First-principles data

FeSeO4·H2O in No. 15 was studied in r2SCAN+U shifted to the HSE06 gap, where its optical absorption edge at 1 μm⁻¹ (direct transitions only) equals 3.82 eV, its theoretical excess of the optical onset over the energy gap equals 0.81 eV, its optical absorption edge at 10 μm⁻¹ (direct transitions only) equals 5.48 eV, its optical absorption coefficient for vertical transitions at a wavelength of 589 nm equals 0.00 per μm and its ideal solar cell efficiency η (thickness L = 0.5 μm, direct absorption) equals 0.8 %.

Within DFT (r2SCAN), SnBeK2F6 in No. 1 is found to have a theoretical min. direct gap (incl. SOC) of 5.20 eV.

Within DFT (r2SCAN), V3CP in No. 63 is found to have a V_zz at the C nucleus of -0.94 ×10²¹ V/m², a (V_xx − V_yy)/V_zz at the C site of 0.24, a V_zz at the P nucleus of -1.58 ×10²¹ V/m² and a (V_xx − V_yy)/V_zz at the P site of 0.24.

Within r2SCAN+rVV10, Ba2AuN in R-3m is found to have a hole eff. mass (ab plane) of 0.67 m0 and an effective mass of holes in the c direction of 0.55 m0.

IrRh5Y6 in No. 65 was studied in DFT (r2SCAN), where its Y 4d orbital occupancy per atom equals 2.0, its occupied Y 4d band center relative to the Fermi level equals -2.60 eV, its Rh 4d orbital occupancy per atom equals 8.4, its occupied Rh 4d band center relative to the Fermi level equals -2.44 eV, its Ir 5d orbital occupancy per atom equals 8.1 and its occupied Ir 5d band center relative to the Fermi level equals -2.64 eV.

LaAt2Br in No. 63 was studied in r2SCAN+rVV10, where its formation enthalpy equals -1.75 eV/atom.

Ba5AuBi2O in P4/mmm was studied in r2SCAN+rVV10, where its V_zz at the Bi nucleus equals -3.89 ×10²¹ V/m², its (V_xx − V_yy)/V_zz at the Bi site equals 0.00, its magnitude of C_Q(Bi) equals 39.7 MHz, its max. NQR freq. (Bi) equals 6.61 MHz, its V_zz at the O nucleus equals 5.66 ×10²¹ V/m² and its (V_xx − V_yy)/V_zz at the O site equals 0.00.

AcS in No. 225 was studied in r2SCAN+rVV10, where its 450 nm reflectance equals 22 %, its 550 nm reflectance equals 69 %, its 633 nm reflectance equals 80 % and its 650 nm reflectance equals 82 %.

Within DFT (r2SCAN), MnLa2Si2 in No. 12 is found to have a logarithmic volume derivative of the magnetic moment of 0.41 and a bulk modulus B of 63.6 GPa.

Within DFT (r2SCAN), scandium zirconate in No. 2 is found to have an electron m* at 16° relative to [01−1] of 3.6 m0, an electron m* at 25° relative to [1−1−1] of 5.8 m0 and an electron effective mass at 12° from the normal to the bc plane of 9.7 m0.

Within DFT (r2SCAN), Sc3Ti in P63/mmc is found to have a stiffness coefficient c11 of 110 GPa, a stiffness coefficient c12 of 47.3 GPa, a stiffness coefficient c13 of 37.0 GPa, a stiffness coefficient c33 of 97.0 GPa and a stiffness coefficient c44 of 30.8 GPa.

InSc2K3Te6 in No. 12 was studied in r2SCAN+rVV10, where its V_zz at the Sc nucleus equals -0.01 ×10²¹ V/m², its (V_xx − V_yy)/V_zz at the Sc site equals 0.66, its magnitude of C_Q(Sc) equals 0.052 MHz, its max. NQR freq. (Sc) equals 0.011 MHz, its V_zz at the In nucleus equals -0.75 ×10²¹ V/m² and its (V_xx − V_yy)/V_zz at the In site equals 0.12.